Simulation summary

Al₃B₂P₅ [R3m]
functional: PET-MAD-S 1.6 (machine-learned potential)
polycrystalline shear modulus in the Voigt-Reuss-Hill approximation: 65.68 GPa
aggregate Young's modulus Y (VRH): 160.6 GPa
c11: 175.3 GPa
c12: 44.73 GPa
c13: 47.11 GPa
c33: 250.9 GPa

Tl₂SiSe₃ [P1̄]
functional: HSE06 hybrid DFT
theoretical band gap: 2.23 eV
measured: Tl2SiSe3 (phase not stated): band gap = 2.1 eV